DFT results

When Ir1 Li6 O6 (R-3) is calculated with DFT (r2SCAN), the maximum spin moment within an atomic sphere is 1.19 Bohr magnetons.